First-principles data

Compound & Space group & System & Functional & Vacuum work function [eV] \\
\hline
trigonal Rh$_2$In$_2$Sn(10-10) slab & P-3m1 & thickness t = 7.7 Å & DFT-HSE06 & 4.47 \\